Computed values

compound & space group & theory & remark & result \\
\hline
Y2CuAuO4 & P-6m2, #187 & r2SCAN meta-GGA & signs depend on the cell's orientation & electro-optic tensor element r22 -0.21 pm/V \\
CsNbB2O6 & Pmn21 & r2SCAN meta-GGA & signs depend on the cell's orientation & electro-optic tensor element r33 -2.25 pm/V; electro-optic tensor element r13 1.63 pm/V; electro-optic tensor element r51 -0.75 pm/V; electro-optic tensor element r23 0.65 pm/V; electro-optic tensor element r42 -0.07 pm/V \\